DFT results

TaSn$_2$(0001) slab (P6$_2$22, No. 180), film 7.4 angstroms in thickness
functional: HSE
remark: doubtful: it includes the strain energy of another functional's geometry
E$_{surf}$: 1.5 J/m²

Zr6AlN (R-3), (11-20) surface, 12.6 Å film
functional: GGA-PBEsol
E$_{vac}$ − E$_F$: 3.6 eV

Zn$_3$Se$_2$Te (I$\bar{4}$m2, No. 119), Bi$_\text{Se}$, substituted fraction x = 1/10
functional: HSE
theoretical widest band gap in the vicinity of the Fermi level: 0.748 eV
theoretical E$_{gap}$ (HOMO-LUMO): 0.366 eV
net spin magnetisation per cell: 1 Bohr magnetons
largest atomic spin magnetic moment: 0.261 Bohr magnetons

Sc$_4$P$_3$Se (Pm$\bar{3}$m, No. 221)
functional: MACE-MPA-0 (machine-learned potential)
ν$_H$: 0.204
polycrystalline longitudinal sound velocity: 7.060 km s⁻¹
S-wave velocity of the polycrystalline material: 4.303 km s⁻¹
Debye characteristic temperature from elastic data: 530.0 K

trigonal HfTaS2Te2 (P3m1), Br_Te (next to 3 Ta), Br doping level: 12.5%
functional: r2SCAN+D3(BJ)
near-Fermi-level density of states (DOS, window half-width ≈ 0.4 eV): 0.391 states/eV per atom

Sc4CN (P2/m), neutral Sc vacancy (next to 1 C and 2 N), 24-atom cell
functional: GGA-PBEsol
near-Fermi-level density of states (DOS, window half-width ≈ 0.4 eV): 0.813 states/eV per atom

MgV$_4$GaC$_2$ (P$\bar{6}$m2, No. 187), v$_\text{C}^{0}$, 32-atom supercell, referenced to the pure elements
functional: r²SCAN
ΔE$_f$: 3.1 eV

Ti$_3$Cu$_2$O(001) slab (P4$_1$32, No. 213), film 10.0 angstroms in thickness
functional: HSE
near-Fermi-level density of states (DOS, window half-width ≈ 0.2 eV): 0.570 states/eV per atom